[PBEsol] BiSbSe₃, two-dimensional crystal: electron affinity χ = 5.07 eV
[rev-vdW-DF2] tungsten ditelluride (WTe₂), two-dimensional crystal: electron affinity χ = 3.11 eV
[PBE] MgO, sheet: electron affinity χ = 1.28 eV
[PBE] InGaSe₂, two-dimensional crystal (remark: doubtful): electron affinity χ = 4.57 eV
[HSEsol] SnSSe, two-dimensional crystal (remark: doubtful): electron affinity χ = 5.33 eV
[PBE] ScNbN₂Br₂, two-dimensional crystal (remark: doubtful): electron affinity χ = 6.03 eV
[SCAN] GaTe, sheet, on the lattice of GaSe: electron affinity χ = 3.57 eV
[PBE] gallium(II) sulfide (GaS), two-dimensional crystal: electron affinity χ = 3.82 eV
[HSE06@PBE] BiAs2SbSe3Te3, sheet (remark: doubtful): electron affinity χ = 4.37 eV
[PBEsol] In₂SeS, two-dimensional crystal, +1.5% equibiaxial in-plane strain (remark: doubtful): electron affinity χ = 4.62 eV
[PBEsol] ScSb₃Se₂Te₄, two-dimensional crystal, uniaxial ΔL/L0 = +2.4% along the in-plane direction orthogonal to a shortest lattice vector (remark: doubtful): electron affinity χ = 4.24 eV
[WC] PbSeO3, sheet: electron affinity χ = 2.27 eV